Computed values

DFT-PBEsol gives a neutral Fe monovacancy in CeFe₄As₁₂ [Im3̄] (simulation box of 34 atoms) a mean outward shift of the defect site's first shell of neighbours of -0.021 Å and a largest shift of a host atom of 0.030 Å.

DFT-r2SCAN gives a neutral Rb antisite on the Cs site in Cs₂RbGaF₆ [Fm3̄m] (simulation box of 40 atoms) a mean outward shift of the defect site's first shell of neighbours of -0.035 Å and a largest shift of a host atom of 0.037 Å.

r²SCAN+D3(BJ) predicts that a neutral Ga vacancy (site 4 of 7) in Ga7AlSe6S2 [P3m1] (48-atom cell) has a mean outward shift of the defect site's first shell of neighbours of -0.613 Å and a largest shift of a host atom of 1.194 Å.

DFT-r2SCAN predicts that a neutral C vacancy in Si5C [P2/m] (48-atom cell) (remark: doubtful: a label or description may not fit the structure that was computed) has a mean outward shift of the defect site's first shell of neighbours of 0.570 Å.

DFT-r2SCAN predicts that a neutral Hg monovacancy in RbHg₂F₅ [Immm] (simulation box of 32 atoms) has a mean outward shift of the defect site's first shell of neighbours of 0.221 Å and a largest shift of a host atom of 0.373 Å.

DFT-r2SCAN predicts that a neutral Zn monovacancy (next to 4 S) in Cd₂ZnS₂Se [R3] (simulation box of 48 atoms) has a mean outward shift of the defect site's first shell of neighbours of 0.085 Å and a largest shift of a host atom of 0.112 Å.

DFT-r2SCAN gives a neutral Cl monovacancy in RbScGeCl₆ [P312] (simulation box of 27 atoms) a mean outward shift of the defect site's first shell of neighbours of -0.210 Å and a largest shift of a host atom of 0.974 Å.

DFT-r2SCAN predicts that a neutral As-on-Al antisite (site 3 of 6) in GaAl6PAs6 [R3m] (42-atom cell) has a mean outward shift of the defect site's first shell of neighbours of 0.141 Å and a largest shift of a host atom of 0.196 Å.

DFT-r2SCAN predicts that a neutral Ba monovacancy (7-fold site) in Ba₂CdSb₂ [Cmc2₁] (simulation box of 30 atoms) has a mean outward shift of the defect site's first shell of neighbours of -0.084 Å and a largest shift of a host atom of 0.535 Å.

DFT-r2SCAN predicts that a neutral S monovacancy (next to 4 Zn) in Cd₂Zn₄S₃Te₃ [P3m1] (simulation box of 48 atoms) has a mean outward shift of the defect site's first shell of neighbours of 0.009 Å and a largest shift of a host atom of 0.729 Å.

DFT-r2SCAN predicts that a neutral O monovacancy (site 2 of 6) in SrTaNO₂ [Pm] (simulation box of 30 atoms) has a mean outward shift of the defect site's first shell of neighbours of -0.050 Å and a largest shift of a host atom of 0.201 Å.

DFT-r2SCAN predicts that a neutral Rh vacancy (site 1 of 3) in Sr2Rh4InAs3 [P-4m2] (30-atom cell) has a mean outward shift of the defect site's first shell of neighbours of -0.025 Å and a largest shift of a host atom of 0.148 Å.

DFT-r2SCAN gives a neutral Ag antisite on the Y site (next to 4 Se and 2 Te) in YAgSeTe [Cmm2] (simulation box of 32 atoms) a mean outward shift of the defect site's first shell of neighbours of -0.012 Å and a largest shift of a host atom of 0.139 Å.

DFT-r2SCAN predicts that a neutral Ag monovacancy (site 3 of 3) in La₄Pd₂Ag₅ [P1̄] (simulation box of 33 atoms) has a mean outward shift of the defect site's first shell of neighbours of -0.307 Å and a largest shift of a host atom of 2.786 Å.

DFT-r2SCAN gives a neutral Y vacancy (12-fold site) in Y6Ga2Al [P-62m] (27-atom cell) a mean outward shift of the defect site's first shell of neighbours of -0.318 Å and a largest shift of a host atom of 2.594 Å.

DFT-r2SCAN gives a neutral Rh antisite on the Sb site in Zr₆RhSb₂ [P31m] (simulation box of 27 atoms) a mean outward shift of the defect site's first shell of neighbours of -0.042 Å and a largest shift of a host atom of 0.147 Å.

DFT-r2SCAN predicts that a neutral P monovacancy (site 3 of 4) in InAl₃P₄ [R3m] (simulation box of 32 atoms) has a mean outward shift of the defect site's first shell of neighbours of -0.107 Å and a largest shift of a host atom of 0.357 Å.

DFT-r2SCAN predicts that a neutral Au antisite on the Pd site (site 3 of 5) in MnPd₁₄Au [P4/mmm] (simulation box of 32 atoms) has a mean outward shift of the defect site's first shell of neighbours of 0.018 Å and a largest shift of a host atom of 0.021 Å.

DFT-r2SCAN predicts that a neutral Sn antisite on the Ge site (next to 3 Ge and 1 Sn) in SnSiGe₂ [Pm] (simulation box of 32 atoms) has a mean outward shift of the defect site's first shell of neighbours of 0.131 Å and a largest shift of a host atom of 0.132 Å.

DFT-r2SCAN predicts that a neutral C-on-Al antisite (15-fold site) in Ta3CrAl2C2 [P3m1] (32-atom cell) has a mean outward shift of the defect site's first shell of neighbours of 0.001 Å and a largest shift of a host atom of 0.071 Å.

DFT-HSE06 gives a neutral O vacancy (site 2 of 2) in VIn2AlO6 [R3] (40-atom cell) a mean outward shift of the defect site's first shell of neighbours of -0.065 Å and a largest shift of a host atom of 0.458 Å.

DFT-r2SCAN predicts that a neutral Hf vacancy in HfCr2 [Fd-3m] (24-atom cell) has a mean outward shift of the defect site's first shell of neighbours of -0.006 Å and a largest shift of a host atom of 0.094 Å.

DFT-r2SCAN predicts that a neutral Zr monovacancy in ZrCo₄Au [F4̄3m] (simulation box of 24 atoms) has a mean outward shift of the defect site's first shell of neighbours of -0.036 Å and a largest shift of a host atom of 0.051 Å.

DFT-r2SCAN gives a neutral Ti monovacancy in BaLaTi₂O₆ [P4/mmm] (simulation box of 30 atoms) a mean outward shift of the defect site's first shell of neighbours of 0.164 Å and a largest shift of a host atom of 0.364 Å.